crystal & system & method & remark & calculated first moment of the second-lowest in-gap impurity band, measured from the VBM [eV] & calculated bottom of the second-lowest impurity band in the gap above the valence band edge [eV] & calculated top of the second-lowest impurity band in the band gap, measured from the valence band maximum [eV] & fraction of states filled in the second-lowest impurity band in the band gap [%] & Mg site projection of the second-lowest in-gap defect band [%] & share of the second-lowest impurity band in the gap residing on Mg's neighboring atoms [%] \\
\hline
hexagonal SiC (4H, P6₃mc) with 3.0×10²¹ Mg atoms/cm³ occupying 6.25% of the C positions & periodic array of neutral dopants, site beside 4 Si (quasi-cubic), at the undoped r2SCAN lattice, site symmetry 1, no spin-orbit coupling & LAK on r2SCAN geometries & not checked against measurements; the structure may be peculiar to so small a cell; another form is close in energy, and other methods may prefer it & 2.43 & 2.25 & 2.60 & 100 & 5 & 43 \\